Computed values

## trigonal ordered Mo₀.₅W₀.₅N (P3m1, no. 156)
PW91 results
remark: doubtful: it includes the strain energy of another functional's geometry
energy relative to the P-6m2 ordering with 12% unlike pairs: -1.342 meV per atom